Computed values

When a Ga atom (bonded to 4 O at 1.78 to 1.89 Å) in amorphous InGaZnO$_{4}$ quenched at 270 K/ps (defect-free, quenched sample 1) is calculated with r²SCAN with semicore states (remark: such values missed their lab check; a learned potential made the glass), the NQCC C_Q for Ga-71 is -20.2 MHz. We ran LAK on r²SCAN geometries on a Ga atom (bonded to 4 O; 2.60 Å from the defect) at interstitial H (charge +1; as a hydroxyl; nearest metals Ga at 2.4 Å, Ga at 2.5 Å, Ga at 2.6 Å, Ga at 2.6 Å and In at 2.7 Å) in amorphous In-Ga-Zn-O (In:Ga:Zn = 1:4:1) (remark: such values missed their lab check; a learned potential made the glass) and found that its NQCC C_Q for Ga-71 is 19.4 MHz.